DFT results

| formula | space group | theory | alloy formation enthalpy from the I-4 parent compounds In4N2PAs and Al4N2PAs [meV/atom] |
|---|---|---|---|
| In3AlN2PAs | P1 | HSE | -5.215 |
| In2Al2N2PAs | P1 | SCAN+rVV10 | -16.42 |